First-principles data

Formula & Space group & System & Theory & Remark & Result \\
\hline
ScAl4AgSe8 & R3m & - & SCAN+rVV10 & - & volume 22 Å³ per atom \\
Ca4SSe3 & Pmmm & - & HSE & - & calculated band gap 3.0 eV \\
orthorhombic CsRb$_2$MgBr$_5$ & Immm, No. 71 & -0.75% isotropic strain within the (100) plane & r²SCAN+D3(BJ) & - & lowest optical phonon at the zone centre (negative if imaginary) 39.81 cm⁻¹; mean electronic relative permittivity 2.709; long-wavelength refractive index (mean over directions) 1.646 \\
tetragonal LaCo$_2$Ga$_2$B & P4/mmm, No. 123 & - & GGA-PBEsol & - & elastic constant C13 77.14 GPa; elastic constant C33 196.6 GPa; elastic constant C44 90.82 GPa; largest spin moment on one atom 0.647 μB; Poisson's ratio (Hill average) 0.247; longitudinal speed of sound in a polycrystal 5.568 km/s \\
tetragonal CuIn$_2$ & P4/nmm, No. 129 & - & r²SCAN+SOC & doubtful: it includes the strain energy of another functional's geometry & energy of formation 0.0 eV per atom \\
cubic ScRhNiGa & F-43m, No. 216 & - & mBEEF & - & density of states within about 0.2 eV of the Fermi level 0.733 states/eV per atom; mean Fermi velocity 3.877 10⁵ m/s \\
rhombohedral Pb$_5$Se$_4$Te & R3m, No. 160 & - & r²SCAN-L & - & mean electron mass 0.65 electron masses \\
LiGaC & F-43m & - & PET-OMat-S+D3(BJ) (machine-learned potential) & - & volume 10 Å³ per atom \\
tetragonal Nb$_2$Pt$_3$ & I4/mmm, No. 139 & - & GGA-PBEsol & without LO-TO splitting & top optical phonon 241 cm⁻¹ \\
cubic perovskite CaTiO$_3$ & - & - & HISS & - & lowest optical phonon at the zone centre (negative if imaginary) -93.34 cm⁻¹ \\
monoclinic Ge$_5$Si$_3$ & Cm, No. 8 & +2% isotropic strain within the (010) plane & GFN1-xTB (tight binding) & without LO-TO splitting & top optical phonon 318 cm⁻¹ \\
monoclinic CsAg$_2$Cl$_2$I & P2$_1$/m, No. 11 & - & r²SCAN & - & density 4.546 g/cm³; mean distance to the nearest neighbour 2.802 Å; lattice constant a 7.797 Å; lattice constant b 5.863 Å; lattice constant c 9.250 Å; β of the conventional cell 109.3 ° \\